First-principles data

Task: estimate the r2SCAN (VASP) result for Ga_In at the (111) intrinsic stacking fault in InSb (space group No. 216) (charge 0) (remark: not checked against measurements).
Answer: ΔE_seg (site adjacent to the fault plane, nearest position, negative = segregation favored) 0.022 eV, ΔE_seg (most favorable site near the fault, negative = segregation favored) 0.006 eV and change in the fault energy per 1% of sites (of the In sites, estimated for a dilute random solution) 0.2 mJ/m²

Q: What does r²SCAN give for substitutional As solute on the W site at a coherent (112) twin boundary in W (space group No. 229) (remark: not checked against measurements)?
A: The ΔE_seg (site adjacent to the fault plane, nearest position, negative = segregation favored) is -0.188 eV and the ΔE_seg (most favorable site near the fault, negative = segregation favored) is -0.624 eV.

Q: What does r2SCAN+rVV10 on rescaled rev-vdW-DF2 geometries give for Ge in place of one Rh atom 0.5 Å below the Si-terminated MnP-type RhSi(011) surface (axes b < a < c, Ge relaxes off the site) (remark: the same calculation in rev-vdW-DF2 missed its lab check on pure metals; metastable, as the impurity lies lower away from the site; reference state: a whole plane shifted sideways, so it may depend on the slab's size; reference state: metastable, as a structure with a displaced host atom lies lower)?
A: The segregation energy relative to the equivalent site 3.3 Å below the surface (negative if this site is favored) is -1.11 eV.

Task: estimate the RPBE on r2SCAN geometries result for Ta on Rh's site at the intrinsic stacking fault on (111) in Rh (space group Fm-3m) (remark: not checked against measurements).
Answer: ΔE_seg (site adjacent to the fault plane, nearest position, negative = segregation favored) -0.152 eV

Q: What does PBEsol on r2SCAN geometries give for Mg_Pt at the (111) intrinsic stacking fault in Pt (space group No. 225) (remark: not checked against measurements)?
A: The ΔE_seg (site adjacent to the fault plane, nearest position, negative = segregation favored) is -0.042 eV and the ΔE_seg (most favorable site near the fault, negative = segregation favored) is -0.072 eV.

Task: estimate the r2SCAN (VASP) result for Ge_Si at the (0001) I3 (T2) stacking fault in Si (space group No. 194) (charge 0) (remark: not checked against measurements).
Answer: ΔE_seg (site adjacent to the fault plane, nearest position, negative = segregation favored) -0.005 eV

Q: What does rev-vdW-DF2 give for Al occupying a single Si vacancy 0.6 Å below the δ-Ni2Si(100) surface with Ni termination (axes b < a < c) (remark: this method missed its lab check on pure metals)?
A: The segregation energy relative to the equivalent site 3.5 Å below the surface (negative if this site is favored) is 0.21 eV.

Q: What does PBEsol on r2SCAN geometries give for substitutional Mg solute on the Zn site at a coherent (111) twin boundary in ZnSe (space group No. 216) (a rotation twin, charge 0) (remark: not checked against measurements)?
A: The ΔE_seg (site adjacent to the fault plane, nearest position, negative = segregation favored) is -0.012 eV and the ΔE_seg (most favorable site near the fault, negative = segregation favored) is -0.015 eV.

Task: estimate the HSE06 on r2SCAN geometries result for O-site P at an IDB* on the (10-10) plane in ZnO (space group No. 186) (charge -1) (remark: not checked against measurements).
Answer: ΔE_seg (site adjacent to the fault plane, nearest position, negative = segregation favored) 0.099 eV and ΔE_seg (most favorable site near the fault, negative = segregation favored) -0.023 eV

Q: What does BEEF-vdW on rescaled rev-vdW-DF2 geometries give for B in place of one Mo atom 3.1 Å below the Si-terminated tetragonal MoSi2(112) surface (B relaxes off the site) (remark: the same calculation in rev-vdW-DF2 missed its lab check on pure metals; a host atom moved far off its site; metastable, as the impurity lies lower away from the site; reference state: metastable, as the impurity lies lower away from the site)?
A: The segregation energy relative to the equivalent site 5.0 Å below the surface (negative if this site is favored) is -1.47 eV.

Task: estimate the PBEsol on r2SCAN geometries result for Br_Te at the (111) intrinsic stacking fault in CdTe (space group No. 216) (charge +1) (remark: not checked against measurements).
Answer: dopant segregation energy at the site closest to the fault plane, taken from the side of the polar fault with the lower dopant energy, negative values meaning segregation is favored -0.007 eV and minimum segregation energy over sites near the planar fault, for the side of the polar fault on which the defect has the lower energy, negative if bound to the fault -0.010 eV

Q: What does r²SCAN give for Mo substituting for Al at the unstable stacking fault for [001] slip on the (110) plane of RuAl (space group No. 221) (remark: not checked against measurements; the reference site may not be converged; this method probably overstates the magnetism; the straight path's top, though a path that relaxes sideways is lower)?
A: The ΔE_seg (site adjacent to the fault plane, nearest position, negative = segregation favored) is 1.009 eV and the ΔE_seg (most favorable site near the fault, negative = segregation favored) is 0.012 eV.

Task: estimate the r2SCAN (VASP) result for N on P's site at the intrinsic stacking fault on (111) in GaP (space group F-43m) (charge 0) (remark: not checked against measurements).
Answer: ΔE_seg (site adjacent to the fault plane, nearest position, negative = segregation favored) 0.033 eV, ΔE_seg (most favorable site near the fault, negative = segregation favored) 0.008 eV and change in the fault energy per 1% of sites (of the P sites, estimated for a dilute random solution) -0.4 mJ/m²

Q: What does PBEsol on r2SCAN geometries give for Si substituting for Cu at an extrinsic stacking fault (ESF) on (111) in Cu (space group No. 225) (remark: not checked against measurements)?
A: The ΔE_seg (site adjacent to the fault plane, nearest position, negative = segregation favored) is -0.098 eV.

Q: What does PBEsol on r2SCAN geometries give for Se on N's site at the prismatic stacking fault on (11-20) in AlN (space group P63mc) (with a shift of 1/2[1-101], charge +1) (remark: not checked against measurements)?
A: The ΔE_seg (site adjacent to the fault plane, nearest position, negative = segregation favored) is -0.648 eV.

Q: What does r²SCAN give for Nb substituting for Ru at the I1 intrinsic stacking fault on (0001) in Ru (space group No. 194) (remark: not checked against measurements)?
A: The ΔE_seg (site adjacent to the fault plane, nearest position, negative = segregation favored) is -0.179 eV.

Task: estimate the BEEF-vdW on rescaled rev-vdW-DF2 geometries result for substitutional Sn at the Ir site 0.8 Å below the Si-terminated IrSi(011) surface (axes b < a < c, Sn relaxes off the site) (remark: the same calculation in rev-vdW-DF2 missed its lab check on pure metals; reference state: a whole plane shifted sideways, so it may depend on the slab's size; reference state: metastable, as a structure with a displaced host atom lies lower).
Answer: segregation energy relative to the equivalent site 3.5 Å below the surface (negative if this site is favored) -1.77 eV

Q: What does PBEsol on r2SCAN geometries give for oxygen interstitial at the I2 intrinsic stacking fault on the (0001) plane in Os (space group No. 194) (remark: not checked against measurements)?
A: The defect–fault interaction energy at the energetically preferred fault site, negative if attractive is -1.565 eV.

Q: What does r2SCAN (VASP) give for P_C at a single Shockley stacking fault (1SSF) of type (3,1) on (0001) in SiC (space group No. 186) (4H polytype, Zhdanov numbers counted towards the Si face, charge +1) (remark: not checked against measurements; uncertain by about 0.005 eV from the potential step across the fault)?
A: The energy change on moving the guest from a bulk cubic site on its lower-energy side of the polar fault to the site nearest the fault plane (negative if bound) is 0.097 eV and the energy change on moving the guest from a bulk cubic site on its lower-energy side of the polar fault to the lowest-energy site near the fault (negative if bound) is 0.011 eV.

Q: What does RPBE on r2SCAN geometries give for substitutional Sb solute on the Ir site at a coherent (111) twin boundary in Ir (space group No. 225) (remark: not checked against measurements)?
A: The ΔE_seg (site adjacent to the fault plane, nearest position, negative = segregation favored) is -0.080 eV and the ΔE_seg (most favorable site near the fault, negative = segregation favored) is -0.094 eV.

Q: What does rev-vdW-DF2 give for Co/Si-terminated CoSi(100) with one Co atom 3.0 Å below the surface replaced by Pt (remark: this method missed its lab check on pure metals)?
A: The segregation energy relative to the equivalent site 4.3 Å below the surface (negative if this site is favored) is -0.15 eV.

Task: estimate the HSE06 on r2SCAN geometries result for Li interstitial at the (111) CTB in ZnTe (space group No. 216) (a rotation twin, charge +1) (remark: not checked against measurements).
Answer: minimum segregation energy over sites in the planar fault, for the side of the polar fault on which the defect has the lower energy, negative if bound to the fault -0.028 eV

Task: estimate the r2SCAN (VASP) result for Bi on P's site at the intrinsic stacking fault on (111) in AlP (space group F-43m) (charge 0) (remark: not checked against measurements).
Answer: ΔE_seg (site adjacent to the fault plane, nearest position, negative = segregation favored) -0.032 eV

Q: What does HSE06 on r2SCAN geometries give for substitutional Mn solute on the B site at a coherent (111) twin boundary in BP (space group No. 216) (a rotation twin, charge -1) (remark: not checked against measurements; the charge may not stay on the guest; the guest's magnetic state differs between sites; this method finds another magnetic state)?
A: The dopant segregation energy at the site closest to the fault plane, taken from the side of the polar fault with the lower dopant energy, negative values meaning segregation is favored is -0.723 eV.

Q: What does r2SCAN (VASP) give for Ga_Al at the (111) intrinsic stacking fault in AlSb (space group No. 216) (charge 0) (remark: not checked against measurements)?
A: The ΔE_seg (site adjacent to the fault plane, nearest position, negative = segregation favored) is 0.009 eV and the ΔE_seg (most favorable site near the fault, negative = segregation favored) is 0.004 eV.

Task: estimate the r2SCAN (VASP) result for C in an interstitial site at the intrinsic (111) stacking fault in Au (space group No. 225) (remark: not checked against measurements).
Answer: defect–fault interaction energy at the energetically preferred fault site, negative if attractive -0.250 eV

Q: What does PBEsol on r2SCAN geometries give for Si on Ta's site at the coherent twin boundary on (112) in Ta (space group Im-3m) (after sliding sideways from the ideal structure) (remark: not checked against measurements)?
A: The ΔE_seg (site adjacent to the fault plane, nearest position, negative = segregation favored) is -0.201 eV.

Q: What does rev-vdW-DF2 give for O substituting for one Al atom in the outermost atomic layer of Al-terminated NiAl(100) (O relaxes off the site) (remark: this method missed its lab check on pure metals; metastable, as the impurity lies over 1 eV lower away from the site)?
A: The segregation energy relative to the equivalent site 5.7 Å below the surface (negative if this site is favored) is -2.56 eV.

Task: estimate the PBEsol on r2SCAN geometries result for Rh replacing Ti at the peak of the γ-surface path for a 1/3[-12-10] displacement on (10-10) in Ti (space group No. 194) (remark: not checked against measurements).
Answer: ΔE_seg (site adjacent to the fault plane, nearest position, negative = segregation favored) -0.237 eV and ΔE_seg (most favorable site near the fault, negative = segregation favored) -0.410 eV

Q: What does r²SCAN give for substitutional Fe solute on the Ga site at a coherent (111) twin boundary in GaSb (space group No. 216) (a rotation twin, charge 0) (remark: not checked against measurements)?
A: The ΔE_seg (site adjacent to the fault plane, nearest position, negative = segregation favored) is -0.028 eV and the Δγ per 1% of sites (dilute random solution estimate) is -0.5 mJ/m².

Task: estimate the BEEF-vdW on rescaled rev-vdW-DF2 geometries result for Al in place of one Zr atom 4.3 Å below the Si-terminated ZrSi2(021) surface (axes c < a < b) (remark: the same calculation in rev-vdW-DF2 missed its lab check on pure metals; reference state: metastable, as a structure with a displaced host atom lies lower).
Answer: segregation energy relative to the equivalent site 4.6 Å below the surface (negative if this site is favored) 0.10 eV

Q: What does r²SCAN give for substitutional B solute on the In site at a coherent (111) twin boundary in InAs (space group No. 216) (a rotation twin, charge 0) (remark: not checked against measurements)?
A: The ΔE_seg (site adjacent to the fault plane, nearest position, negative = segregation favored) is 0.049 eV, the ΔE_seg (most favorable site near the fault, negative = segregation favored) is -0.017 eV and the Δγ per 1% of sites (dilute random solution estimate) is 0.1 mJ/m².